Computed values

## m-zirconium dioxide, nearest-neighbor Cl_O–Ta_Zr pair, charge -1, spin 1/2, on the O site with 3 Zr at a mean 2.09 Å, about C1 symmetry, nucleus: Cl with 1 Ta at 2.39 Å, 2 Zr at 2.45 to 2.60 Å and 3 O at 2.62 to 2.73 Å, part of the defect, 2.39 Å from the atom with the most spin
PBEsol on HSE06 geometries results
remark: this charge is never the stable one; the sign means little, as η is near 1
quadrupolar coupling constant CQ of chlorine-35: 12.9 MHz